According to TASK, an oxygen vacancy with H added, close to the interface between Al₂O₃ and In-terminated InAs(001) (0.4 Å into the amorphous Al2O3 from interface 1, the upper cation-terminated (001) face of InAs against Al2O3) (remark: one site in one model; shallow levels aren't counted; includes a wider rearrangement of the stack) has a defect charge q stable over the whole InAs bandgap of 1 e.